First-principles data

HSE06 hybrid DFT gives Au_W point defect in suspended monolayer 2H-WSe<sub>2</sub> (remark: such values missed their lab check) a transition level above valence band (-1/-2) of 2.24 eV, a transition level below conduction band (-1/-2) of -0.16 eV and a transition level relative to the vacuum level (-1/-2) of -3.24 eV.
r2SCAN meta-GGA predicts that a complex of an oxygen self-interstitial and silicon on the hafnium site in polar orthorhombic hafnium oxide (Pca2<sub>1</sub>) (energetically preferred configuration in each charge state) (remark: not checked against measurements) has a transition level above valence band (0/-2) of 1.42 eV, a pressure coefficient of the transition level's height above the valence band (0/-2) of 12 meV/GPa and a pressure coefficient of the transition level's depth below the conduction band (0/-2) of -1 meV/GPa.
DD-r²SCAN predicts that a complex of an oxygen vacancy and nitrogen on the oxygen site in IGZO (InGaZnO<sub>4</sub>) (P2/m) (cation-ordered, O sites with 2 Ga + 2 Zn (mean 2.03 Å) and 3 In + 1 Zn (mean 2.12 Å) neighbours, moment 1 μB in charge state +2 and 0 μB in charge state +1, metastable configuration at charge +1) (remark: the pair isn't bound at some charges) has a transition level above valence band (+2/+1) of 2.22 eV and a transition level below conduction band (+2/+1) of 1.87 eV.
rev-vdW-DF2 gives Pd-for-S substitution in a freestanding 1T-phase SnS<sub>2</sub> monolayer (remark: the same atoms are lower as another defect; such values missed their lab check) a transition level above valence band (+2/+1) of -0.18 eV, a transition level below conduction band (+2/+1) of 1.66 eV and a transition level relative to the vacuum level (+2/+1) of -7.12 eV.
r2SCAN meta-GGA gives Br on O's site in bixbyite In2O3 (Ia-3) (in its lowest form at each charge) (remark: one charge would lose its carrier to a band; not checked against measurements) a transition level above valence band (+2/+1) of -0.23 eV, a pressure coefficient of the transition level's height above the valence band (+2/+1) of -8 meV/GPa and a pressure coefficient of the transition level's depth below the conduction band (+2/+1) of 41 meV/GPa.
r2SCAN meta-GGA predicts that technetium on the silicon site in low quartz (silica) (energetically preferred configuration in each charge state) (remark: the spin is unsure; not checked against measurements) has a transition level above valence band (0/-1) of 4.22 eV, a pressure coefficient of the transition level's height above the valence band (0/-1) of 117 meV/GPa and a pressure coefficient of the transition level's depth below the conduction band (0/-1) of -24 meV/GPa.
r2SCAN meta-GGA predicts that interstitial H next to interstitial H in beta-Si3N4 (P63/m) (in its lowest form at each charge) (remark: the pair may not be bound; not checked against measurements) has a transition level above valence band (+2/0) of 0.67 eV, a pressure coefficient of the transition level's height above the valence band (+2/0) of -11 meV/GPa and a pressure coefficient of the transition level's depth below the conduction band (+2/0) of 25 meV/GPa.
PBEsol on r²SCAN geometries predicts that interstitial Bi in amorphous Al<sub>2</sub>O<sub>3</sub> (average of the lowest-energy sites of the cells) (remark: not checked against measurements; a learned potential made the glass) has a transition level above valence band (+3/+1) of 1.64 eV and a transition level above valence band (+1/-1) of 2.70 eV.
r2SCAN meta-GGA predicts that an interstitial beryllium atom in diamond cubic silicon (total magnetization (μB): 0 for q = +2, 1 for q = +1) (remark: this method missed its lab check) has a transition level above valence band (+2/+1) of 0.13 eV and a transition level below conduction band (+2/+1) of 0.64 eV.
DD-r²SCAN gives manganese on the magnesium site in B1 magnesium oxide (energetically preferred configuration in each charge state) (remark: not checked against measurements) a transition level above valence band (+1/0) of 3.49 eV, a pressure coefficient of the transition level's height above the valence band (+1/0) of 20 meV/GPa and a pressure coefficient of the transition level's depth below the conduction band (+1/0) of 44 meV/GPa.
HSE06 hybrid DFT predicts that a nitrogen vacancy in sinoite (disilicon dinitride oxide) (total magnetization (μB): 1 for q = 0, 0 for q = -1) (remark: the same atoms are lower as another defect) has a transition level above valence band (0/-1) of 3.58 eV and a transition level below conduction band (0/-1) of 3.02 eV.
r2SCAN meta-GGA predicts that the N-for-O substitution in amorphous In-Zn oxide with 5 In to every 1 Zn (on a threefold-coordinated O site with In neighbors at 2.09, 2.10 and 2.16 Å in the pristine host) (remark: a learned potential made the glass; not checked against measurements, and a related check on crystals missed; one site in one model; may include the glass's own relaxation) has a transition level above valence band (+1/-1) of 0.82 eV.